compound & case & functional & result \\
\hline
gas-phase reaction Mo(N(CH3)2)4 + Si(NH2)4 → Mo(NHSi(NH2)3)(N(CH3)2)3 + HN(CH3)2 & second reactant: a molecular model of an amino group; surface modeled: silicon nitride & ωB97X-D3(BJ) & internuclear separation of the reacting Mo–N bond in the first reactant 1.93 Å; Mo-N Mayer BO (reacting bond, reactant 1) 0.96; Hirshfeld charge of Mo in the first reactant 0.64 e; H–N interatomic distance for the bond undergoing reaction in the second reactant 1.01 Å; H–N Mayer bond order in the second reactant (reacting bond) 0.95 \\
gas-phase protonolysis MoO$_2$I$_2$ + (CH$_3$)$_3$CNH$_2$ → MoO$_2$((CH$_3$)$_3$CNH)I + HI & - & ωB97X-D3(BJ) & newly formed Mo–N bond distance in product 1 1.90 Å; Mayer's bond order for the new molybdenum-nitrogen bond in the first-listed product 1.09; Hirshfeld atomic charge of molybdenum in product 1 0.82 e; r_H–I (new bond in product 2) 1.61 Å; MBO of the newly formed H–I bond in product 2 0.99 \\
second transition state in the aqueous cleavage of the Mo-N bond of MoO2(OH)-NHMoO2OH (a cluster model of the oxidised surface of a nitride of Mo) by HO2⁻ (keeping its O-O bond) & 3 further explicit waters, etchant at 1 mol/L, a path on which the metal first binds the new group; at this point: H transfer & B3LYP-D4/C-PCM & Mo–N(leaving group) distance 2.154 Å; abs(ν$_{imag}$) 492 cm⁻¹ \\
vapor-phase conversion of MoF₅ to Mo(CH₃N(CH₃)NH)F₄ by protonolysis with (CH₃)₂NNH₂ (byproduct HF) & - & ωB97X-D3(BJ) & newly formed Mo–N bond distance in product 1 1.98 Å; Mayer's bond order for the new molybdenum-nitrogen bond in the first-listed product 1.59; Hirshfeld atomic charge of molybdenum in product 1 0.92 e; r_H–F (new bond in product 2) 0.93 Å; MBO of the newly formed H–F bond in product 2 0.97 \\